With LDA, we obtain for the (101̄0) face of magnesium scandium tin oxide MgSc₂SnO₆ (#164) (11.6 Å film) (remark: doubtful: it includes the strain energy of another functional's geometry) a γ_surf of 1.01 J/m^2.

Calculations on a two-dimensional structure of arsenic triselenide (As₂Se₃) (#12) (1 layer) with r²SCAN+D3(BJ) yield a nearest-neighbor distance averaged over all atoms of 2.471 Å, a thickness t measured between outermost atomic centres of 5.923 Å, an a-axis length of 3.720 Å and a lattice parameter b of 9.530 Å.

With PBEsol, we obtain for Irᵢ⁰ in AsIr₄La₂P₃ (#115) (30-atom cell, from the pure elements) (remark: doubtful: the cell, or its vacuum, may be too small for this result) a formation energy E_f of 3.45 eV.

Calculations on Mo_Cu⁰ (next to 9 Al and 3 Mo) in intermetallic NbMoCu₂Al₈ (#149) (36-atom cell) with HSEsol yield a density of states within about 0.4 eV of the Fermi energy of 0.385 states/eV per atom.

Calculations on a (111) slab of titanium trialuminide (TiAl₃) (about 11 Å thick) with r2SCAN yield a work function Φ of 4.47 eV.

Calculations on CoRh3Sb8 (P1) with HSE06 yield a calculated bandgap of 0.00 eV.

With SCAN+rVV10, we obtain for the (0 0 1) face of magnesium orthosilicate (Mg₂SiO₄) (#70) (13.5 Å film) an electron affinity (EA) of 3.15 eV.

Calculations on a two-dimensional structure of AsP₅ (#8) (1 layer) with r²SCAN+D3(BJ) (remark: doubtful) yield an ionization energy of 5.22 eV.

Calculations on the (101̄1) face of intermetallic Ru₄Rh (#164) (9.3 Å film) with HSE06 yield a density of states within about 0.2 eV of the Fermi energy of 0.854 states/eV per atom.

Calculations on Cl_O (site 3 of 4) in copper indium gallium oxide Cu₄In₃GaO₈ (#10) (1 in 16) with PBEsol yield an energy of substitution of 2.76 eV.

With PBEsol, we obtain for the (0 1 0) face of intermetallic Mg₂Pt₃Pd₈ (#2) (5.9 Å film) a work function Φ of 4.50 eV.

With r2SCAN, we obtain for the (112̄0) face of intermetallic YPt₂Al (#166) (8.7 Å film) a work function Φ of 4.27 eV.

Calculations on Ca_Ba (site 1 of 2) in barium titanate (BaTiO₃) (#20) (1 in 6) with optB88-vdW (remark: doubtful: it includes the strain energy of another functional's geometry) yield an energy of substitution of 0.73 eV.

With LDA, we obtain for V_Na⁰ in sodium thorium fluoride Na₂ThF₆ (#162) (27-atom cell, from the pure elements) (remark: doubtful: it includes the strain energy of another functional's geometry) a formation energy E_f of 7.27 eV.

With r2SCAN, we obtain for Co substituting for Al (15-fold site) in Fe3Al2Si3 (P-1) (1 in 8) a total spin moment ms of the cell of 4 μB and a maximum local spin moment of 2.083 μB.

With optB88-vdW, we obtain for Fe_Sc⁰ (site 2 of 5) in intermetallic Sc₁₂FeAl₃ (#123) (32-atom cell) (remark: doubtful) a total spin moment ms of the cell of 4.22 μB.